Compound	Method	Remark	Result
crystalline Zr3NbC4 on amorphous ZrO2 with 2 O/nm² between them	r²SCAN with HSE06 band edges	a learned potential made the glass; doubtful	Schottky barrier Φ_p 4.318 eV
scandium diboride/AlGaAs2(001)	r2SCAN	-	interfacial energy per unit area (γ_int) 0.65 J/m²
In0.25Ga0.75As0.375P0.625–In0.4375Al0.5625As0.25P0.75 heterointerface, coherently strained to (001)-oriented AlAs0.4375P0.5625	HSE06+SOC	-	conduction band discontinuity ΔE_c (positive if higher in the second layer) -0.130 eV; valence band discontinuity ΔE_v (positive if higher in the first layer) 0.349 eV; computed E_g(first layer) 1.732 eV; computed E_g(second layer) 1.951 eV
ruthenium(0001)/antimony selenide (100) interface	r²SCAN+rVV10	-	minimum atom–atom distance between film and substrate 2.38 Å; interface dipole (ID) 0.12 eV
PdSn4/β-Ga2O3(100)	r²SCAN with HSE06 band edges	this method failed its lab check	Schottky barrier Φ_n 0.84 eV; Schottky barrier Φ_p 3.35 eV
Fm-3m Ir2P(110) on Pnma Tl2BeF4(001)	r²SCAN+rVV10 with HSE06 band edges	this method failed a lab check: a barrier's change between two metals on one substrate	Schottky barrier Φ_n 2.18 eV; Schottky barrier Φ_p 2.89 eV
In0.6875Ga0.3125P/InAs on InP(001)	HSE06+SOC	-	conduction band discontinuity ΔE_c (positive if higher in the second layer) -0.552 eV; valence band discontinuity ΔE_v (positive if higher in the first layer) -0.459 eV; computed E_g(first layer) 1.329 eV; computed E_g(second layer) 0.319 eV
HoTl(111)/cubic carbon(111)	r²SCAN+rVV10 with HSE06 band edges	this method failed a lab check: a barrier's change between two metals on one substrate; 4f levels left out	Schottky barrier Φ_n 4.24 eV; Schottky barrier Φ_p 1.06 eV
CaZr0.75Hf0.25O3–Ba0.5Sr0.5Sn0.5Ti0.5O3 heterointerface, coherently strained to (001)-oriented SrTiO3	a dielectric-dependent hybrid+SOC	this method failed a lab check: barrier for electrons	conduction band discontinuity ΔE_c (positive if higher in the second layer) -0.997 eV
copper dialuminide (110)/nickel fluoride (101) interface	r²SCAN+rVV10	-	minimum atom–atom distance between film and substrate 1.83 Å; interface dipole (ID) -0.82 eV
P21/m ZrS3(001) on Fm-3m ZrO2(110)	r²SCAN+rVV10	-	interfacial work of separation 0.60 J/m²; minimum atom–atom distance between film and substrate 2.93 Å; interface dipole (ID) -0.56 eV
yttrium antimonide (100)/CsAgO(110) interface	r²SCAN+rVV10	-	minimum atom–atom distance between film and substrate 2.14 Å; interface dipole (ID) 2.57 eV